First-principles data

AlTa2O6 [P42/mnm]
functional: PBE0
calculated band gap: 2.2 eV

GdHfB4 [P6/mmm]
functional: r²SCAN
ρ: 9.48 g/cm^3
decomposition energy (negative if stable): 10 meV per atom
cohesive energy: 6.67 eV/atom
DOS(E_F): 0.19 per eV per atom

SrZnBr4 [I4_1/a]
functional: r²SCAN
lattice thermal conductivity along the most conductive direction at 300 K (BTE, r2SCAN): 0.91 W/m·K

WNiB2 [Pnma]
functional: r²SCAN
ΔH_f: -0.3 eV/atom

InGa3As4 [P-43m]
functional: HSE
calculated band gap: 1.0 eV
expt.: In0.25Ga0.75As (alloy, F-43m): band gap = 1.18 eV (film, strained on GaAs, optical measurement)

Be2PbSiAs4 [I-4], temperature: 300
functional: HSE
lattice thermal conductivity (LTC) along the highest-LTC direction, HSE06-BTE, 300 K: 27.01 W/m·K
average lattice thermal conductivity without isotope scattering at 300 K from the Boltzmann transport equation using HSE06: 25.34 W/m·K
relative contribution of four-phonon processes to the scattering of heat-carrying modes at 300 K, from the Boltzmann transport equation with HSE06: 6.4 %
thermal-conductivity-weighted median phonon mean free path at 300 K from HSE06 BTE calculations: 428.6 nm
phonon thermal conductivity along a at 300 K from the BTE with HSE06 force constants: 27.01 W/m·K
b-axis lattice thermal conductivity at 300 K (HSE06, phonon BTE): 27.01 W/m·K

BiAsTe3 [P21/m]
functional: optB86b-vdW
calculated band gap: 0.5 eV

Sc2AgTl [Fm-3m]
functional: r²SCAN+rVV10
average volume per atom: 21 Å³/atom

Nb3Rh7 [Cmmm]
functional: r²SCAN
ΔH_f: -0.6 eV/atom

Ho3GaO6 [Cmc2_1]
functional: r²SCAN
remark: 4f moments left out
magnetic moment per atom: 0.0 Bohr magnetons per atom

Tb2Rh4Ga3 [Cmce], start: r²SCAN
functional: G0W0 from r²SCAN
G0W0 electron lifetime at 2 eV: 7.9 fs
mean free path for inelastic scattering of 2 eV electrons at the G0W0 level: 2.4 nm
G0W0 hole lifetime at 2 eV: 5.8 fs
G0W0 hole inelastic mean free path at 2 eV: 0.7 nm
mean free path for inelastic scattering of 5 eV electrons at the G0W0 level: 0.6 nm

CdInSbTe [R3m]
functional: an independent-particle absorption spectrum (r²SCAN, shifted to HSE06's gap)
calculated absorption onset offset E_onset − E_g: 0.08 eV
double refraction for 589 nm light: 0.121
index of refraction at 589 nm: 3.56

HfCoAl2(021) surface [Cmcm], NM calculation
functional: r²SCAN
surface energy per unit area: 2.2 J/m2

SrNi5P2 [C2/m]
functional: r²SCAN
average volume per atom: 14 Å³/atom

Ag2GaAlTe4 [I-4]
functional: HSE
magnetic moment per atom: 0.0 Bohr magnetons per atom

LaCuSi [P6_3/mmc]
functional: GGA-PBEsol
bulk modulus K: 89 GPa

NdScO3 [Pnma]
functional: Meep, on r²SCAN with the gap of HSE06
WGP extinction ratio at 193 nm: 4.2 dB
wire-grid polarizer transmittance at 193 nm: 60 %

LuMoO4 [P-1], window: 120 400
functional: r²SCAN
Raman efficiency of the most intense line between 120 and 400 cm⁻¹: 452.1 10⁻⁹ per cm and steradian
total Raman efficiency S_tot in the 120–400 cm⁻¹ window without LO lines: 2341.4 10⁻⁹ per cm and steradian
area of the dominant Raman band in the 120–400 cm⁻¹ window normalised to the whole-spectrum area: 10 %
highest Γ-point phonon frequency without LO–TO splitting: 834 1/cm

SbAsTe3 [C2/m]
functional: Boltzmann equation in r²SCAN+rVV10
off-diagonal fraction κ_OD/κ_L at 300 K (BTE, r2SCAN): 12.00 %
lattice thermal conductivity anisotropy ratio κ_max/κ_min at 300 K (BTE, r2SCAN): 2.89
smallest principal value of the lattice thermal conductivity tensor at 300 K from the Boltzmann transport equation with r²SCAN: 0.62 W/m·K
⟨Γ/ω⟩ (phonon BTE, r2SCAN, 300 K): 3.60 %
average κ_L at 300 K (BTE, r2SCAN): 1.17 W/m·K

AgCu2SbS4 [I-42m]
functional: HSE
calculated smallest valence-to-conduction band separation at the same k-point: 0.71 eV

Nd2Mn3CuGe4 [P-4m2]
functional: r²SCAN
ρ: 7.19 g/cm^3
decomposition energy (negative if stable): 13 meV per atom
DOS(E_F): 0.44 per eV per atom

YBiSe3 [R3m]
functional: r²SCAN+rVV10
ΔH_f: -1.3 eV/atom

Fe6AlB2 [Immm]
functional: r²SCAN
ratio of the second-largest to the largest principal plasma energy: 0.93
fraction of incident solar radiation absorbed by a flat surface: 39 %
visible light transmittance of a film 10 nm thick: 22 %
−ε_1/ε_2 at 532 nm: 0.131
reflectance R at λ = 532 nm: 55 %
polarization-dependent reflectance difference (532 nm): 7 points

CoGa4Al(211) surface [I4/mcm], NM calculation
functional: r²SCAN
work function: 4.3 eV